compound; symmetry; case; functional; remark; formation enthalpy [eV]
A15 V3Si; #223; neutral Vac_V defect, 32-atom cell, Si-rich growth conditions; AM05; doubtful: it includes the strain energy of another functional's geometry; 1.88
Ti5CN4; C2/m; neutral Ti vacancy (next to 6 N), 30-atom cell, from the pure elements; GGA-PBEsol; -; 3.99
MoSTe; -; neutral V_Mo defect in a sheet, +1% in-plane biaxial strain, 36-atom supercell, referenced to the pure elements; GGA-PBE; doubtful; 4.57
Hf4SeS3Te4; -; neutral Se_Te defect (site 1 of 2) in a sheet, 36-atom supercell, referenced to the pure elements; GGA-PBE; doubtful: it includes the strain energy of another functional's geometry; -0.92